Calculated properties

an optimally tuned hybrid (PBE-based) run on MgAl2S4 (I-4) finished: computed lowest direct band gap minus fundamental band gap from the optimally tuned hybrid = 0.10 eV, tuned short-range Fock exchange fraction α = 38.0 %, spread of the WF selected for tuning = 1.90 Å²